DFT results

When carbon at the oxygen position (CO) in baddeleyite-type HfO₂ (at the O site with 4 Hf neighbors (average distance 2.20 Å), spin moment 1 μB in the -1 charge state and 0 μB in the -2 charge state) is calculated with HISS (remark: one charge is never the lowest (negative U); such values missed their lab check), the emission width at 0 K (electron capture at charge -1) is 0.51 eV.